First-principles data

IrSb [P6_3/mmc], (10-10) face, outermost layer Sb, subsurface 2 Ir | DFT (r2SCAN) | outer atoms move out from slab middle (Sb): -0.11 Å
PrV2Al20 [Fd-3m], (110) face, outermost layer 1.5 Al (out of 5 Al), subsurface a half-occupied layer of VAl, 2 Al, 3.5 Al (out of 5 Al) and PrVAl5 | DFT (r2SCAN) | outer atoms move out from slab middle (Al): -0.18 Å
hexagonal K2SiF6, (21-30) face, outermost layer F, subsurface F, a half-occupied layer of F, a half-occupied layer of K, a half-occupied layer of F, F, KSi and F | DFT (r2SCAN) | outer atoms move out from slab middle (F): -0.15 Å
SrNi2F6 [P-31m], (11-20) face, outermost layer 2 F, subsurface F | r2SCAN+U | outer atoms move out from slab middle (F): -0.13 Å
MnPd5S [P4/mmm], (001) face, outermost layer a half-occupied layer of S, subsurface 2 Pd | DFT (r2SCAN) | outer atoms move out from slab middle (S): -0.34 Å
Nb4AlC3 [P6_3/mmc], (10-10) face, outermost layer Nb2AlC2, subsurface Nb4C2 | DFT (r2SCAN) | outer atoms move out from slab middle (Nb): -0.18 Å | outer atoms move out from slab middle (Al): -0.24 Å | outer atoms move out from slab middle (C): -0.17 Å
C12H36AgBiI12N4 [P-1], (-111) face, outermost layer H (out of C2NH), subsurface a half-occupied layer of C2H6I2, H, H, HI, C2N (out of C2NH) and C | r2SCAN+rVV10 | outer atoms move out from slab middle (H): -0.04 Å
BaSnSiSe4 [P2_1/m], (10-1) face, outermost layer Sn, subsurface Se | r2SCAN+rVV10 | outer atoms move out from slab middle (Sn): -0.09 Å